| Formula | Symmetry | System | Method | Remark | Result |
|---|---|---|---|---|---|
| Pd2AgGa | P4/mmm | - | PET-OMat-S (machine-learned potential) | - | bulk modulus B 122 GPa |
| V2Ta2SrO11 | #8 | Nb_{V} (site 2 of 2), 1 in 4 | BLYP | - | calculated largest energy gap near the Fermi level 2.816 eV; calculated energy gap between occupied and unoccupied states 2.816 eV |
| MnHf4 | #87 | Zr_{Hf}, 1 in 20 | DFT (LDA) | - | electronic DOS in a window of about ±0.4 eV centered on the Fermi energy 1.074 states/eV per atom |
| Rh9WSc2 | #123 | Mo_{W}, 1 in 4 | DFT-PBEsol | - | electronic DOS in a window of about ±0.4 eV centered on the Fermi energy 0.877 states/eV per atom |
| MnSnSe4 | P2/m | - | DFT-HSE06 | doubtful: it includes the strain energy of another functional's geometry | formation energy per atom -0.41 eV/atom |
| SnZrSe4 | #13 | two-dimensional structure, 1 layer | DFT-r2SCAN | - | ionization potential (IP) 6.30 eV |
| CaMg4La5 | P4/mmm | (110) surface, 11.1 Å film | r2SCAN+SOC | - | workfunction 3.01 eV |
| Zn2CdTe3 | #36 | - | HSEsol | - | calculated minimum direct band gap 1.825 eV |
| (101) Au4Pt surface | #87 | 6.9 Å film | BEEF-vdW | doubtful: it includes the strain energy of another functional's geometry | surface formation energy 1.03 J m-2 |
| Al2Ge2O7 | #11 | Al_{Ge}× (site 1 of 2), 44-atom cell, from the pure elements | MS-B86bl | doubtful: it includes the strain energy of another functional's geometry | formation energy E_f -1.92 eV |
| FrLiMgTe2 | I-4m2 | neutral Mg-on-Li antisite, 25-atom cell, from the pure elements | PET-MAD-S 1.6 (machine-learned potential) | - | formation energy E_f 0.89 eV |
| Al2ZnGeN4 | #121 | S_{N}, 1 in 20 | vdW-DF2 | - | calculated largest energy gap near the Fermi level 2.513 eV; calculated energy gap between occupied and unoccupied states 0.000 eV |
| V2MgO5 | #63 | Cd_{V}, 25% Cd | mBEEF | doubtful: the moment doesn't fit the electron count, so bands are partly filled on this k-mesh | net spin magnetic moment per cell 1.392 μ_B; max. atomic spin moment ms 0.756 μ_B |
| Cr5Ba5O14 | #164 | - | WC | not the ground state; doubtful: the moment doesn't fit the electron count, so bands are partly filled on this k-mesh | calculated largest energy gap near the Fermi level 0.253 eV; calculated energy gap between occupied and unoccupied states 0.000 eV |
| Al2Mo3W3 | #25 | - | DFT-HSE06 | - | electronic DOS in a window of about ±0.4 eV centered on the Fermi energy 0.352 states/eV per atom; Hill shear modulus 147.3 GPa; aggregate Young's modulus Y (VRH) 372.1 GPa; Poisson's ratio (Voigt–Reuss–Hill average) 0.263; longitudinal sound velocity vl (polycrystalline) 6.103 km/s; transverse sound velocity vt of the polycrystalline aggregate 3.462 km/s |
| InB4N5 | #8 | - | MS0 | - | calculated band-gap energy 2.73 eV |
| V5TaC4 | - | thin film exposing the (100) face, about 12 Å thick (on the ordered crystal's own axes) | DFT-r2SCAN | - | electronic DOS in a window of about ±0.2 eV centered on the Fermi energy 0.779 states/eV per atom |
| FeGeOSe | #29 | - | r2SCAN+rVV10 | not the ground state; doubtful | directional harmonic mean hole mass ⟨1/mh*⟩⁻¹ 0.774 m0 |
| RuBiPb | Fdd2 | - | PBEsol+DMFT | - | largest screened d-shell local moment in the paramagnetic phase 0.164 μ_B; largest unscreened (instantaneous) d-shell local moment 1.464 μ_B; m*/m_band 1.138 |
| PdTeO3 | #11 | two-dimensional structure, 1 layer | r2SCAN+rVV10 | - | calculated minimum direct band gap 1.647 eV |
| RuPu | #221 | - | DFT (LDA) | doubtful | formation energy per atom -0.20 eV/atom |
| MoWTaSe6 | #8 | two-dimensional structure, 2 layers | r2SCAN+D3(BJ) | - | workfunction 5.50 eV |
| IrCo4Cu3Al8 | Pmm2 | Li substituting for Cu (next to 8 Al, 5 Cu and 1 Ir), 1 in 6 | DFT-r2SCAN | - | electronic DOS in a window of about ±0.4 eV centered on the Fermi energy 0.286 states/eV per atom; degree of spin polarisation around EF 10.78 %; net spin magnetic moment per cell 4.843 μ_B; max. atomic spin moment ms 1.065 μ_B |
| Zn2CuPd9 | #123 | Ga_{Zn}, 1 in 8 | DFT-PBEsol | - | substitution energy -0.59 eV |